DFT results

formula	space group	functional	result
Sc$_{7}$Sn$_{3}$N$_{2}$	#139	DFT-r2SCAN	mean Bader effective charge Q$_{B}$ of Sc 1.49 e; mean Bader effective charge Q$_{B}$ of Sn -2.12 e; mean Bader effective charge Q$_{B}$ of N -2.05 e
CuIrS$_{2}$	#166	DFT-r2SCAN	mean Bader effective charge Q$_{B}$ of Cu 0.40 e; mean Bader effective charge Q$_{B}$ of Ir 0.62 e; mean Bader effective charge Q$_{B}$ of S -0.51 e
Ca2MgPt2	C2/c	DFT-r2SCAN	mean Bader effective charge Q$_{B}$ of Ca 1.36 e; mean Bader effective charge Q$_{B}$ of Mg 1.33 e; mean Bader effective charge Q$_{B}$ of Pt -2.03 e
Ru$_{5}$Ir$_{3}$	#65	DFT-r2SCAN	mean Bader effective charge Q$_{B}$ of Ru 0.19 e; mean Bader effective charge Q$_{B}$ of Ir -0.31 e